DFT results

Calculations on an O vacancy near the interface of amorphous SiO2 on monolayer MoS2 (8.0 Å into the amorphous SiO2 from interface 1, total charge 0, reaction: Si-Si + a free H atom → Si• + H-Si, or a bridge of H) with r2SCAN+rVV10 (remark: one path at one site in one model; may include a change elsewhere in the stack; the start is hardly a minimum; not checked against measurements) yield an energy of the initial state relative to the neutral site alone and a free H atom of -0.08 eV.